DFT results

| Compound | Space group | System | Method | Mean nearest-neighbour distance [Å] | Slab thickness between the outermost nuclei [Å] | Closest atom–atom distance [Å] |
|---|---|---|---|---|---|---|
| MgTiIrPt | I-4m2 | (100) surface, 4.1 Å film | r²SCAN | 2.590 | 2.939 | 2.502 |
| hexagonal FeCo5 | P-62m, #189 | (10-10) surface, film 7.4 angstroms in thickness | GGA-PBEsol | 2.358 | 5.989 | 2.343 |